Calculated properties

HSE run on NdCuSi (P63/mmc) finished: density of states N(E) averaged over approximately E_F ± 0.2 eV = 0.251 states/eV per atom, degree of spin polarisation around E_F = 61.83 %, largest local spin magnetic moment μ_spin = 3.031 μB
HSE12s run on Ag2FeLa5, (010)-oriented film, film thickness ~12 Å, plane indexed on the ordered lattice, Y replacing the outermost La atoms finished: density of states N(E) averaged over approximately E_F ± 0.2 eV = 0.828 states/eV per atom
r²SCAN run on Ca2GaSr (P4/mmm), (110) face, 5.3 Å thin film finished: density of states N(E) averaged over approximately E_F ± 0.2 eV = 0.772 states/eV per atom
HSE run on Al2Co3Nb (P4/mmm), (110) face, 7.8 Å thin film finished: density of states N(E) averaged over approximately E_F ± 0.2 eV = 0.583 states/eV per atom
LDA run on AgAu2Zn (R-3m) finished: density of states N(E) averaged over approximately E_F ± 0.2 eV = 0.251 states/eV per atom, mean Fermi speed = 11.81 10⁵ m/s
PBEsol+SOC run on HoAu2 (I4/mmm) (remark: doubtful) finished: density of states N(E) averaged over approximately E_F ± 0.2 eV = 1.375 states/eV per atom
HSE run on RhZn4Zr5 (P4/mmm), (110) face, 9.4 Å thin film finished: density of states N(E) averaged over approximately E_F ± 0.2 eV = 0.625 states/eV per atom
WC run on AgAuSc, (110)-oriented film, ~7 Å thick, outermost Ag replaced by Cd finished: density of states N(E) averaged over approximately E_F ± 0.2 eV = 0.517 states/eV per atom
BEEF-vdW run on CaCuGa2Pt (I-4m2), (100) face, 8.2 Å thin film finished: density of states N(E) averaged over approximately E_F ± 0.2 eV = 0.430 states/eV per atom
GGA-PBEsol run on Ba4Ca2Sr3 (C2/m) finished: density of states N(E) averaged over approximately E_F ± 0.2 eV = 1.373 states/eV per atom
HSE run on Cu8Sn (I4/mmm), (110) surface, 11.0 Å film finished: density of states N(E) averaged over approximately E_F ± 0.2 eV = 0.249 states/eV per atom
HSE run on Sc2As (P4/nmm) finished: density of states N(E) averaged over approximately E_F ± 0.2 eV = 0.589 states/eV per atom
GGA-PBEsol run on C40 TaSi2 (P6422) finished: density of states N(E) averaged over approximately E_F ± 0.2 eV = 0.340 states/eV per atom
WC run on AgLaSb2 (P4/nmm), (100) face, 6.6 Å thin film (remark: doubtful) finished: density of states N(E) averaged over approximately E_F ± 0.2 eV = 0.609 states/eV per atom
GGA-PBEsol run on Ag2Au3In2 (C2/m) finished: density of states N(E) averaged over approximately E_F ± 0.2 eV = 0.317 states/eV per atom
HSE run on HfTi2O (Cmmm), (100) surface, 9.2 Å film finished: density of states N(E) averaged over approximately E_F ± 0.2 eV = 0.377 states/eV per atom